Computed values

compound	symmetry	method	remark	hull distance [meV per atom]	ρ_calc [g cm⁻³]
monoclinic NdTbCl3	C2/m, #12	r2SCAN+rVV10	4f levels left out	2	5.04
orthorhombic SrCaV2O6	Pmc21, #26	r2SCAN+U	-	30	4.84